Computed values

At the LAK on r2SCAN geometries level, an In atom (bonded to 5 O; 2.36 Å from the defect) at an O vacancy (charge +2; the missing O was bonded to 1 In and 2 Zn; nearest metals Zn at 2.2 Å, In at 2.4 Å, Zn at 3.0 Å, Ga at 3.1 Å and Ga at 3.2 Å) in amorphous InGaZnO4 of low density (5.24 g/cm³) (remark: such values missed their lab check, which had only other elements; a learned potential made the glass) shows a ¹¹⁵In quadrupole coupling C_Q (eQV_zz/h) of -307 MHz.